Calculated properties

Task: estimate the DFT (r2SCAN) result for WSi2 (Fddd).
Answer: shear modulus 193 GPa and Young's modulus 455 GPa
As measured, WSi2 (I4/mmm) has a shear modulus of 204 GPa and a Young's modulus of 468 GPa.

Q: What does DFT (PBEsol) give for Ti24Li11N36 (Pmmm)?
A: The shear modulus is 152 GPa and the Young's modulus is 371 GPa.